Calculated properties

Sn5Zn2Se3Te4 in Imm2; r2SCAN; computed band gap: 0.0 eV
fluorite-type PtAl2; HSE12s; computed band gap: 0.0 eV; vs measured: band gap 0 eV (a metal, no gap)